[PBE] Li3PSe4 (lithium tetraselenophosphate) (I-42m, No. 121), (100)-oriented surface, t_film = 11.9 Å: surface energy σ = 0.3 J/m^2
[PBEsol] calcite-type nitrate of soda, O-site F, 16.7% F substitution: net magnetic moment of the simulation cell (spin only) = 1 μB, maximum site-projected spin moment = 0.190 μB
[LDA] ZrBr3 (zirconium(III) bromide) (P63/mcm, No. 193): average DOS within approximately ±0.4 eV of the Fermi level = 0.311 states/eV per atom
[PET-OMat-S (machine-learned potential)] Zn4SnSiO8 (I-4), neutral H interstitial, 28-atom cell, from the pure elements: formation energy E_f = 0.5 eV
[PBE+U] VOCl (vanadium(III) oxide chloride) (Pmmn, No. 59), 2D slab, 2 layers thick: theoretical band gap = 2.1 eV [expt.: bulk VOCl (Pmmn): band gap 2.1 eV]
[PBE] HfVO4 (Pc, No. 7), (010)-oriented surface, t_film = 9.9 Å: surface energy σ = 1.2 J/m^2
[AM05] orthorhombic lanthanum dititanate (Cmc21, No. 36), Ti-site Sc (site 2 of 2), site fraction 1/8 (remark: doubtful: it includes the strain energy of another functional's geometry): substitutional energy = 1.9 eV
[r2SCAN] HfSSe (P3m1), neutral Se-on-S antisite, under +1.5% of biaxial strain in the (0001) plane, 27-atom cell: theoretical widest band gap in the vicinity of the Fermi level = 0.916 eV, theoretical E_gap (HOMO-LUMO) = 0.916 eV
[PBEsol] Fe (elemental iron) (Fm-3m, No. 225), (001)-oriented surface, t_film = 3.4 Å: average DOS within approximately ±0.2 eV of the Fermi level = 0.893 states/eV per atom, spin polarisation near the Fermi level = -41.04 %, maximum site-projected spin moment = 2.593 μB
[PBEsol] WMoO6 (P4/nmm, No. 129): a = 5.287 angstrom, c-axis length = 7.978 angstrom
[PBE] tetragonal calcium tungsten oxide, (001)-oriented surface, t_film = 8.6 Å: mean distance to the closest neighbouring atom = 1.906 angstrom, distance between the top and bottom atomic planes of the slab = 7.662 angstrom, minimum interatomic distance = 1.783 angstrom
[PW91] L10 AuAg (P4/mmm, No. 123), (110)-oriented surface, t_film = 10.3 Å: E_vac − EF = 4.5 eV
[HSE06@PBE] BiSbSeTe2 (R3m, No. 160), 2D slab, 3 layers thick (remark: doubtful): electron affinity = 4.5 eV
[r2SCAN] ScIn3C3 (P-6m2), (11-20) surface, 7.6 Å film: mean distance to the closest neighbouring atom = 2.081 angstrom, distance between the top and bottom atomic planes of the slab = 6.808 angstrom, minimum interatomic distance = 1.317 angstrom
[PBE+D4] InGa2P2As (Imm2, No. 44), (100)-oriented surface, t_film = 4.0 Å (remark: doubtful: it includes the strain energy of another functional's geometry): surface energy σ = 0.7 J/m^2
[PBE] Ni2SiGe (Pmc21, No. 26), (010)-oriented surface, t_film = 5.7 Å: E_vac − EF = 4.4 eV
[PBE] gamma′-Co3Al, (111)-oriented surface, t_film = 8.1 Å: magnetic moment = 1.0 μB/atom
[PBE+D3(BJ)] Al2TeSe (R3m, No. 160), 2D slab, 2 layers thick (remark: doubtful): E_vac − E_VBM = 5.4 eV
[LDA] L12 FeCu3 (Pm-3m) (remark: not the ground state): formation energy = 0.2 eV per atom
[r2SCAN+D3(BJ)] W2MoS3Se3 (Cm, No. 8) (remark: doubtful): conduction-band effective mass = 0.60 m₀
[PBEsol] C15 ScNi2, Ni-site Cu, site fraction 1/16: average DOS within approximately ±0.4 eV of the Fermi level = 0.756 states/eV per atom
[r2SCAN+D3(BJ)] Sb2S3 (antimony(III) sulfide) (C2/m, No. 12): a = 14.29 angstrom, length of lattice vector b = 3.787 angstrom, c-axis length = 9.456 angstrom
[SevenNet-0 (machine-learned potential)] LaScBiAlO6 (R3, No. 146): formation energy = -2.7 eV per atom
[PBEsol] GeSi4 (C2/m, No. 12): formation energy = 0.0 eV per atom
[PBEsol] FeAl (iron monoaluminide) (Pm-3m, No. 221), Al-site Si, site fraction 1/16: average DOS within approximately ±0.4 eV of the Fermi level = 1.043 states/eV per atom, spin polarisation near the Fermi level = -53.70 %, net magnetic moment of the simulation cell (spin only) = 9.777 μB, maximum site-projected spin moment = 0.981 μB
[PET-OMAD-S (machine-learned potential)] TaAs (tantalum monoarsenide) (P63/mmc, No. 194): V/N = 17 Å³/atom
[PBE0@PBE] B2 caesium iodide, (110)-oriented surface, t_film = 9.6 Å: theoretical band gap = 5.1 eV [expt.: bulk CsI (Pm-3m): band gap 6.2 eV]
[PET-OMat-S (machine-learned potential)] Ti2NbN3 (I4/mmm, No. 139): lowest optical phonon frequency at Γ (imaginary shown as negative) = -119.8 cm⁻¹
[LDA] Co2NiSi6 (Immm), (100) surface, 3.8 Å film: E_vac − EF = 4.9 eV
[revPBE+D3(BJ)] SnC (tin monocarbide) (P63mc, No. 186), neutral vacancy on the Sn sublattice (site 2 of 2), 32-atom host supercell: maximum site-projected spin moment = 0.439 μB
[r2SCAN] SnGeSi4N8 (Pm, No. 6), neutral vacancy on the Si sublattice (site 1 of 4), 28-atom host supercell: net magnetic moment of the simulation cell (spin only) = 4 μB, maximum site-projected spin moment = 0.632 μB
[PBEsol] CoPtB (Fmmm, No. 69): V/N = 10 Å³/atom